First-principles data

crystal	space group	case	functional	longest center-to-vertex distance in the N coordination polyhedron [Å]	relative volume change [%]
C6H6N4O2	P-1, triclinic	at a pressure of 2 GPa	HSE06+D3	1.332	-8.314